Simulation summary

* Mo3TaSe6Te2 (space group P2/m): rev-vdW-DF2 (remark: doubtful: it includes the strain energy of another functional's geometry) energy of formation -0.4 eV per atom
* LaGaSi (space group C2/m): SG4 energy of formation -0.7 eV per atom
* Sc2RuNi (space group P4/mmm): vdW-DF-cx energy of formation -0.6 eV per atom
* MgCu2SiSTe3 (space group Cm): DFT (LDA) energy of formation -0.4 eV per atom